crystal	system	method	remark	result
a-SiO2 with an OH site density of 4.1 sites/nm²	reaction OH* + HexSH → C6H13S* + H2O (HexSH = hexanethiol), 1.45 nm² cell, gas at 10 Pa	transition-state theory on optB88-vdW//r2SCAN+rVV10	not checked against measurements; one patch of a glass that a learned potential made; the slab has a lower form	Arrhenius activation energy of desorption of the gaseous product (250 °C) 0.27 eV; log10 of the rate constant of desorption of the gaseous product in s⁻¹ (250 °C) 11.7
a-HfO2 with an OH site density of 6.7 sites/nm²	reaction OH* + nPrCOOH → C4H7O2* + H2O (nPrCOOH = butanoic acid), 1.19 nm² cell, gas at 10 Pa	transition-state theory on r2SCAN+rVV10	not checked against measurements; an upper limit; one patch of a glass that a learned potential made; other bonds change too; with estimated vibrations	Arrhenius activation energy of desorption of the gaseous product (250 °C) 1.14 eV; log10 of the prefactor of desorption of the gaseous product in s⁻¹ (250 °C) 16.3; log10 of the rate constant of desorption of the gaseous product in s⁻¹ (250 °C) 5.3
amorphous InGaZnO4 with 6.9 OH per nm²	reaction [C6H6N]* + HfCl4 → Cl* + [C6H6N]HfCl3 at a full inhibitor layer of aniline (bound by aniline + OH* → C6H6N* + H2O; 4.3 per nm²), less one molecule per cell,, 1.16 nm² cell, gas at 10 Pa	transition-state theory on optB88-vdW//r2SCAN+rVV10	not checked against measurements; one patch of a glass that a learned potential made; the separated products may be too high; the slab has a lower form; with estimated vibrations	Arrhenius activation energy of desorption of the gaseous product (250 °C) 1.23 eV; log10 of the rate constant of desorption of the gaseous product in s⁻¹ (250 °C) 8.7
amorphous Al2O3 with 7.2 OH per nm²	reaction O-H* + Mo(MeCp)(CO)2(NO) → O-Mo(CO)2(NO)* + MeCpH (Mo(MeCp)(CO)2(NO) = dicarbonyl(methylcyclopentadienyl)(nitrosyl)molybdenum), 1.11 nm² cell, gas at 10 Pa	transition-state theory on rev-vdW-DF2//r2SCAN+rVV10	not checked against measurements; one patch of a glass that a learned potential made; the slab has a lower form; with estimated vibrations	Arrhenius activation energy of desorption of the gaseous product (250 °C) 0.67 eV; log10 of the rate constant of desorption of the gaseous product in s⁻¹ (250 °C) 11.2
a-Si3N4 with an areal density of 4.3 per nm² for NH2 and 4.3 per nm² for NH	reaction N-H* + LaCp3 → N-La(C5H5)2* + CpH (LaCp3 = tris(cyclopentadienyl)lanthanum), 1.16 nm² cell, gas at 10 Pa	transition-state theory on rev-vdW-DF2//r2SCAN+rVV10	not checked against measurements; its edge-sharing tetrahedra may be unusually reactive; one patch of a glass that a learned potential made; the slab has a lower form	Arrhenius activation energy of desorption of the gaseous product (250 °C) 0.37 eV; log10 of the rate constant of desorption of the gaseous product in s⁻¹ (250 °C) 12.9
a-Ta2O5 with an OH site density of 4.7 sites/nm²	reaction O-H* + Ru(EtCp)(NC4H4) → O-Ru(EtCp)* + pyrrole (Ru(EtCp)(NC4H4) = (ethylcyclopentadienyl)(pyrrolyl)ruthenium), 1.27 nm² cell, gas at 10 Pa	transition-state theory on ωB97M-V//r2SCAN+rVV10	not checked against measurements; one patch of a glass that a learned potential made; the slab has a lower form	Arrhenius activation energy of desorption of the gaseous product (250 °C) 0.88 eV; log10 of the rate constant of desorption of the gaseous product in s⁻¹ (250 °C) 8.8